DFT results

| crystal | space group | system | functional | density of states within about 0.4 eV of the Fermi energy [states/eV per atom] | spin polarization near EF [%] | largest on-site spin moment [Bohr magnetons] |
|---|---|---|---|---|---|---|
| SrCoNiP2 | F222 | ordered I-4m2 structure | r2SCAN | 0.536 | 4.26 | 1.124 |